LaHf<sub>2</sub>Ir<sub>2</sub> in I4/mmm was studied in PET-OMAD-S (machine-learned potential), where its Voigt–Reuss–Hill shear modulus equals 21.92 GPa, its modulus of elasticity (Hill average) equals 62.32 GPa, its elastic tensor component C<sub>11</sub> equals 202.8 GPa, its elastic tensor component C<sub>12</sub> equals 110.9 GPa, its elastic tensor component C<sub>13</sub> equals 96.50 GPa and its elastic tensor component C<sub>33</sub> equals 185.0 GPa. Within PET-OMat-S (machine-learned potential), WHfTiS6 in P312 is found to have a Voigt–Reuss–Hill shear modulus of 55.11 GPa, a modulus of elasticity (Hill average) of 140.6 GPa, a highest Gamma-point phonon wavenumber of the calculated cell of 411.8 cm-1, a mixing enthalpy with respect to P-31m WTi<sub>2</sub>S<sub>6</sub> and P-31m WHf<sub>2</sub>S<sub>6</sub> of 1.729 meV atom⁻¹, a VRH Poisson's ratio of 0.276 and a polycrystalline P-wave velocity of 5.598 km s⁻¹. Within PET-MAD-S 1.6 (machine-learned potential), InGaAl6As6BiSb in Cm is found to have a Voigt–Reuss–Hill shear modulus of 32.80 GPa, a modulus of elasticity (Hill average) of 83.32 GPa, a highest Gamma-point phonon wavenumber of the calculated cell of 367.6 cm-1, a mixing enthalpy with respect to Cm In<sub>2</sub>Al<sub>6</sub>As<sub>6</sub>BiSb and Cm Ga<sub>2</sub>Al<sub>6</sub>As<sub>6</sub>BiSb of -0.227 meV atom⁻¹, a VRH Poisson's ratio of 0.270 and a polycrystalline P-wave velocity of 4.759 km s⁻¹. Within PET-OMat-S (machine-learned potential), ordered Ba<sub>0.75</sub>Ca<sub>0.25</sub>S in Cmmm is found to have a Voigt–Reuss–Hill shear modulus of 25.92 GPa, a modulus of elasticity (Hill average) of 65.04 GPa, a highest Gamma-point phonon wavenumber of the calculated cell of 246.2 cm-1, a VRH Poisson's ratio of 0.255, a polycrystalline P-wave velocity of 4.509 km s⁻¹ and an isotropic aggregate V<sub>S</sub> of 2.587 km s⁻¹.